DFT results

1. amorphous CaMgSi$_{2}$O$_{6}$ with one added In atom, charge state q = 0, lowest-energy site per supercell, averaged over supercells: DFT (r2SCAN) (remark: this method missed its lab check; a learned potential made the glass) distance from In to its nearest atom 2.28 Å
2. tetragonal SrTiO3 (I4/mcm), F on O's site next to Mg on Ti's site, charge -1, on the O site with 2 Ti at 1.96 Å and 4 Sr at 2.76 Å, atom: F with 1 Mg at 2.00 Å, 1 Ti at 2.12 Å and 4 Sr at 2.60 to 2.95 Å, part of the defect: DFT (r2SCAN) Bader charge of F (ground state) -0.86 e
3. a-InGaZnO$_{4}$ (low density, 5.24 g/cc), O atom (bonded to 1 Ga and 2 Zn; 2.98 Å from the defect) at an O vacancy (charge 0; the missing O was bonded to 2 Ga and 1 Zn; nearest metals Ga at 1.3 Å, Ga at 1.5 Å, Zn at 3.1 Å, Ga at 3.9 Å and In at 3.9 Å): DFT (r2SCAN) (remark: such values missed their lab check; a learned potential made the glass) quadrupole coupling C_Q of ¹⁷O 4.67 MHz, field-gradient asymmetry η 0.58
4. bare Au(111), ordered monolayer of the carboxylic acid C7HF5O2 (R-COOH → RCOO* + ½ H2, R = pentafluorophenyl), 3.92 molecules per nm², 2 per cell: r2SCAN+rVV10 on rev-vdW-DF2 geometries (remark: not checked against measurements; without the herringbone reconstruction) reaction energy per molecule (from the uncoated surface and the gas, negative if favourable) -0.40 eV, work function of the uncoated surface 5.30 eV